First-principles data

mBEEF predicts that Ni₂Co (space group No. 139) (-0.5% biaxial strain in the (001) plane) has a density of states within about 0.2 eV of the Fermi energy of 0.740 states/eV per atom, an avg. Fermi velocity vF of 4.078 10⁵ m/s, a near-EF spin polarization of -60.70 %, a highest spin moment of any atom of 1.916 μB, an energy difference ΔE with respect to the unstrained lattice of 0.431 meV per atom and a mean biaxial stress (tension positive) of -1.602 GPa.
DFT-PBEsol gives InZr₄C₂Se (space group No. 187) a density of states within about 0.2 eV of the Fermi energy of 0.219 states/eV per atom, a polycrystalline shear modulus in the Voigt-Reuss-Hill approximation of 101.3 GPa, a Hill Young's modulus EH of 245.9 GPa, a stiffness matrix element C11 of 281.7 GPa, a stiffness matrix element C12 of 71.81 GPa and a stiffness matrix element C13 of 80.21 GPa.
DFT (LDA) predicts that Cu₅Pd₃ (space group No. 65) (+1.6% uniaxial strain along [001]) has a density of states within about 0.2 eV of the Fermi energy of 0.394 states/eV per atom.
SCAN gives MgSc₂Ba (space group No. 225) a density of states within about 0.2 eV of the Fermi energy of 2.044 states/eV per atom and an avg. Fermi velocity vF of 1.706 10⁵ m/s.
r2SCAN-L predicts that NiLaO₃ (space group No. 74) (+0.75% shear strain between [010] and [001]) has a density of states within about 0.2 eV of the Fermi energy of 0.307 states/eV per atom.
DFT (LDA) gives Zn₂C (space group No. 194) a density of states within about 0.2 eV of the Fermi energy of 0.345 states/eV per atom.
hybrid DFT (HSE06) gives Y2Pt3CuAl2 (space group P3m1) a density of states within about 0.2 eV of the Fermi energy of 0.452 states/eV per atom.
vdW-DF3-opt2 predicts that ZnAgCdPt (space group No. 99) has a density of states within about 0.2 eV of the Fermi energy of 0.316 states/eV per atom.
DFT (r2SCAN) gives MnP-type PdSi (space group Pnma) (-1.2% biaxial strain in the (100) plane) a density of states within about 0.2 eV of the Fermi energy of 0.266 states/eV per atom and a mean biaxial stress (tension positive) of -3.116 GPa.
WC predicts that Ta4CoSi (space group I422) (+1.6% uniaxial strain along [110]) has a density of states within about 0.2 eV of the Fermi energy of 0.921 states/eV per atom.
AM05 gives NiPtCo₂ (space group No. 139) (-3% biaxial strain in the (100) plane, other dimensions held) a density of states within about 0.2 eV of the Fermi energy of 1.101 states/eV per atom, an avg. Fermi velocity vF of 3.037 10⁵ m/s, a near-EF spin polarization of -66.24 % and a highest spin moment of any atom of 1.689 μB.
v2-sregTM predicts that In₃AuCo (space group No. 156) (at 6 GPa) has a density of states within about 0.2 eV of the Fermi energy of 0.333 states/eV per atom.
r2SCAN+SOC predicts that Cu₅AgPt₂ (space group No. 139) has a density of states within about 0.2 eV of the Fermi energy of 0.364 states/eV per atom.
WC predicts that Al₄PtSi (space group No. 123) has a density of states within about 0.2 eV of the Fermi energy of 0.275 states/eV per atom.
TM predicts that CuNb₅ (space group No. 123) has a density of states within about 0.2 eV of the Fermi energy of 1.002 states/eV per atom.
hybrid DFT (HSE06) gives ordered W₀.₅Mo₀.₅Pd₂ (space group No. 123) a density of states within about 0.2 eV of the Fermi energy of 0.590 states/eV per atom.
DFT-PBEsol predicts that CaScCu2Ga2 (space group P-3m1) has a density of states within about 0.2 eV of the Fermi energy of 0.462 states/eV per atom, a polycrystalline shear modulus in the Voigt-Reuss-Hill approximation of 47.30 GPa, a Hill Young's modulus EH of 116.5 GPa, a stiffness matrix element C11 of 182.9 GPa, a stiffness matrix element C12 of 55.86 GPa and a stiffness matrix element C13 of 25.38 GPa.
optB86b-vdW+SOC gives TiIrCoAl (space group F-43m) a density of states within about 0.2 eV of the Fermi energy of 0.401 states/eV per atom, a highest spin moment of any atom of 0.920 μB and a largest absolute orbital contribution to an atom's magnetic moment of 0.013 μB.
vdW-DF2 gives GaRu₃NbTi (space group No. 38) a density of states within about 0.2 eV of the Fermi energy of 0.238 states/eV per atom.
DFT (r2SCAN) gives CdInLa₂ (space group No. 123) a density of states within about 0.2 eV of the Fermi energy of 0.999 states/eV per atom and an avg. Fermi velocity vF of 2.576 10⁵ m/s.
r2SCAN+rVV10 gives GaNi₄Sc (space group No. 65) a density of states within about 0.2 eV of the Fermi energy of 0.583 states/eV per atom.
r2SCAN+rVV10 predicts that TiHf₂N₃ (space group No. 71) has a density of states within about 0.2 eV of the Fermi energy of 0.370 states/eV per atom.
DFT (LDA) predicts that Ga₂At₃ (space group No. 141) (-1.5% biaxial strain in the (110) plane) (remark: doubtful) has a density of states within about 0.2 eV of the Fermi energy of 0.162 states/eV per atom.
r2SCAN+D3(BJ)-ATM predicts that Mo₃Ta (space group No. 71) (+1.5% shear strain between [010] and [001]) has a density of states within about 0.2 eV of the Fermi energy of 0.438 states/eV per atom, an avg. Fermi velocity vF of 7.637 10⁵ m/s, an energy difference ΔE with respect to the unstrained lattice of 1.721 meV per atom and a tangential stress of 2.320 GPa.